Calculated properties

When an unsupported 8-cation-layer HfO₂ (110) slab cleaved from the monoclinic P21/c phase (H₂O coverage of 2 per 38 Å² on each side) is calculated with r2SCAN+rVV10 (remark: not checked against measurements), the mean cation q_Bader (cation layer 1 from the surface, two-face average) is 2.64 e, the mean cation q_Bader (cation layer 2 from the surface, two-face average) is 2.66 e, the mean cation q_Bader (cation layer 3 from the surface, two-face average) is 2.65 e and the mean cation q_Bader (cation layer 4 from the surface, two-face average) is 2.65 e.
When a vacuum-separated Hf₀.₅Zr₀.₅O₂ (001) slab containing 6 cation planes and constructed from the non-centrosymmetric orthorhombic structure (space group Pca2_1) (polar axis c, Hf and Zr in alternate planes, at +1.5% biaxial strain, bare, faces named by its polarization as cut) is calculated with r2SCAN+rVV10 (remark: not checked against measurements; the film left that phase as it relaxed, and what it became depends on the search), the mean cation Bader charge Q_B in cation layer 1 from the positively polarised surface is 2.58 e, the mean cation Bader charge Q_B in cation layer 2 from the positively polarised surface is 2.65 e, the mean cation Bader charge Q_B in cation layer 3 from the positively polarised surface is 2.66 e, the mean cation Bader charge Q_B in cation layer 4 from the positively polarised surface is 2.66 e, the mean cation Bader charge Q_B in cation layer 5 from the positively polarised surface is 2.65 e and the mean cation Bader charge Q_B in cation layer 6 from the positively polarised surface is 2.58 e.
When a vacuum-separated ZrO₂ (001) slab containing 6 cation planes and constructed from the non-centrosymmetric orthorhombic structure (space group Pca2_1) (polar axis along c, 1×2 cell, OH⁻ added to the positive face and H⁺ to the negative face, 2 of each per 53 Å² cell) is calculated with r2SCAN+rVV10 (remark: not checked against measurements), the mean cation Bader charge Q_B in cation layer 1 from the positively polarised surface is 2.63 e, the mean cation Bader charge Q_B in cation layer 2 from the positively polarised surface is 2.67 e, the mean cation Bader charge Q_B in cation layer 3 from the positively polarised surface is 2.68 e, the mean cation Bader charge Q_B in cation layer 4 from the positively polarised surface is 2.68 e, the mean cation Bader charge Q_B in cation layer 5 from the positively polarised surface is 2.68 e and the mean cation Bader charge Q_B in cation layer 6 from the positively polarised surface is 2.63 e.